DFT results

Cu2NiAl (space group P4/mmm) by r²SCAN → dNN(Cu–Cu) 2.50 angstrom, minimum Ni–Al interatomic distance 2.50 angstrom
AsSeZr (space group Immm) by r²SCAN → dNN(As–As) 2.49 angstrom, minimum Zr–Se interatomic distance 2.74 angstrom
Sn3TaTi12 (space group Pmmm) by r²SCAN → dNN(Ti–Ti) 2.50 angstrom, minimum Ti–Ta interatomic distance 2.83 angstrom, minimum Ti–Sn interatomic distance 2.90 angstrom
AsCoO6V (space group P-31c) by r2SCAN+U → minimum As–O interatomic distance 1.83 angstrom, minimum V–O interatomic distance 1.87 angstrom, minimum Co–O interatomic distance 2.13 angstrom
In2Rh2Zn (space group Immm) by r²SCAN → minimum Rh–Zn interatomic distance 2.49 angstrom, minimum Rh–In interatomic distance 2.75 angstrom
Bi2CaO6Te (space group R3) by r²SCAN → minimum Te–O interatomic distance 1.95 angstrom, minimum Bi–O interatomic distance 2.18 angstrom, minimum Ca–O interatomic distance 2.37 angstrom
Co3Si2Zr (space group C2/m) by r²SCAN → minimum Co–Si interatomic distance 2.19 angstrom, minimum Zr–Co interatomic distance 2.77 angstrom, minimum Zr–Si interatomic distance 2.78 angstrom
Al5Fe3 (space group P4/mmm) by r²SCAN → minimum Fe–Al interatomic distance 2.44 angstrom
ruthenium monoboride (space group I41md) by r²SCAN → minimum Ru–B interatomic distance 2.17 angstrom
As2FeRuTa2 (space group Pm) by r²SCAN → minimum Ta–Fe interatomic distance 2.42 angstrom, minimum Fe–As interatomic distance 2.43 angstrom, minimum Ta–Ru interatomic distance 2.53 angstrom
Cu2InSTe2 (space group Cc) by r2SCAN+rVV10 → minimum Cu–S interatomic distance 2.24 angstrom, minimum In–S interatomic distance 2.49 angstrom, minimum Cu–Te interatomic distance 2.54 angstrom
CoFe8 (space group I4/mmm) by r²SCAN → minimum Fe–Co interatomic distance 2.45 angstrom, dNN(Fe–Fe) 2.46 angstrom
AuBaN (space group C2/m) by r2SCAN+rVV10 → dNN(N–N) 1.23 angstrom, dNN(Au–Au) 2.71 angstrom, minimum Ba–N interatomic distance 2.74 angstrom
Nb3Se6Sr (space group P63/mcm) by r2SCAN+rVV10 → minimum Nb–Se interatomic distance 2.60 angstrom, minimum Sr–Se interatomic distance 3.04 angstrom
AgAs2PbS5Tl (space group P-1) by r2SCAN+rVV10 → minimum As–S interatomic distance 2.24 angstrom, minimum Ag–S interatomic distance 2.49 angstrom, minimum Pb–S interatomic distance 2.82 angstrom, minimum Tl–S interatomic distance 3.01 angstrom
Al9Au2Sr3 (space group Immm) by r²SCAN → minimum Au–Al interatomic distance 2.60 angstrom, dNN(Al–Al) 2.75 angstrom, minimum Sr–Al interatomic distance 3.23 angstrom
Al8Au4SiY (space group I4/mmm) by r²SCAN → minimum Au–Si interatomic distance 2.42 angstrom, minimum Au–Al interatomic distance 2.57 angstrom, minimum Y–Si interatomic distance 3.22 angstrom
Cs3U2NpS9 (space group P-3m1) by r2SCAN+rVV10 → minimum U–S interatomic distance 2.55 angstrom, minimum Np–S interatomic distance 2.67 angstrom, minimum Cs–S interatomic distance 3.68 angstrom
Al2Au3PdZr2 (space group P3m1) by r²SCAN → minimum Pd–Al interatomic distance 2.60 angstrom, minimum Au–Al interatomic distance 2.67 angstrom, minimum Zr–Pd interatomic distance 2.82 angstrom, minimum Zr–Au interatomic distance 2.83 angstrom
BaRuZn3 (space group Pm-3m) by r²SCAN → minimum Ru–Zn interatomic distance 2.43 angstrom, minimum Ba–Zn interatomic distance 3.44 angstrom
Ba2CdCl6 (space group P21/c) by r2SCAN+rVV10 → minimum Cd–Cl interatomic distance 2.57 angstrom, minimum Ba–Cl interatomic distance 3.11 angstrom
Be2Br6CsRb (space group C2/c) by r2SCAN+rVV10 → minimum Be–Br interatomic distance 2.07 angstrom, minimum Rb–Br interatomic distance 3.37 angstrom, minimum Cs–Br interatomic distance 3.67 angstrom
AgFr5O2Se (space group P4/mmm) by r2SCAN+rVV10 → minimum Ag–O interatomic distance 2.01 angstrom, minimum Fr–O interatomic distance 2.93 angstrom, minimum Fr–Se interatomic distance 3.92 angstrom
Cr2Mn3Te8 (space group P-3m1) by r2SCAN+rVV10 → minimum Mn–Te interatomic distance 2.72 angstrom, minimum Cr–Te interatomic distance 2.75 angstrom